DFT results

Formula	Symmetry	Case	Functional	Remark	Result
titanium iridium oxide (Ti₃IrO)	I4/mcm, #140	Sb-on-Ir substitution, 1 in every 8 substituted	PBEsol+U	-	density of states within about 0.4 eV of the Fermi level 0.739 states/eV per atom
tantalum platinum selenide (TaPt₃Se₈)	P3̄m1, #164	Cl-on-Se substitution (site 2 of 4), 1 in every 24 substituted	rVV10	-	density of states within about 0.4 eV of the Fermi level 0.404 states/eV per atom
Ca₂Cu₄GeSi	P3̄m1, #164	Zn-on-Cu substitution (next to 3 Cu and 3 Si), 1 in every 16 substituted	HSE06	-	density of states within about 0.4 eV of the Fermi level 0.280 states/eV per atom
iridium nickel oxide (IrNiO₄)	I4₁md, #109	-	r2SCAN-L	-	density of states within about 0.4 eV of the Fermi level 0.504 states/eV per atom; spin polarisation near the Fermi level 17.10 %; largest spin moment on one atom 0.928 μB
As₂SSe₃Sn₆	P1̄, #2	-	PBEsol	-	density of states within about 0.4 eV of the Fermi level 0.416 states/eV per atom
Ag-Cu compound Ag₃Cu₄	R3, #146	Li-on-Cu substitution (site 1 of 2), dopant: Li, 25%	SCAN+rVV10	-	density of states within about 0.4 eV of the Fermi level 0.265 states/eV per atom
Pd-Ni-Cu-Sn compound PdNiCuSn	I4̄m2, #119	Bi-on-Sn substitution, 1 in every 8 substituted	PBEsol	-	density of states within about 0.4 eV of the Fermi level 0.467 states/eV per atom
Ba₂DyO₆Sb	Fm3̄m, #225	Mo-on-Sb substitution, 1 in every 4 substituted	PBEsol	doubtful: the run may have ended in a false, metastable or unconverged electronic or spin state	density of states within about 0.4 eV of the Fermi level 0.516 states/eV per atom; largest spin moment on one atom 4.788 μB